Simulation summary

| Crystal | System | Functional | Mean Ga bond length in the bulk-like region of a domain [Å] | Average gallium bond length at the domain wall [Å] | Average bond distance around Ga in the transition state of domain-wall migration [Å] |
|---|---|---|---|---|---|
| (11-20)-plane 180° domain wall of wz-GaN | the armchair inversion boundary, at +5% biaxial strain across the polar axis | r2SCAN+rVV10 | 1.995 | 1.993 | 2.007 |
| (21-30)-plane 180° domain wall of wz-GaP | an IDB* with a kink every 2½ cells, whose step moves those kinks, at +3% biaxial strain across the polar axis | r2SCAN+rVV10 | 2.394 | 2.392 | 2.388 |